Simulation summary

* TlIn<sub>3</sub>Sc<sub>4</sub>O<sub>8</sub> [Pm]: r2SCAN meta-GGA energy relative to the composition-weighted average of TlScO<sub>2</sub> and InScO<sub>2</sub> in their Ima2 forms -0.568 meV atom⁻¹
* TlInSc<sub>2</sub>O<sub>4</sub> [Cm]: DFT (PBEsol) energy relative to the composition-weighted average of TlScO<sub>2</sub> and InScO<sub>2</sub> in their Ima2 forms -5.122 meV atom⁻¹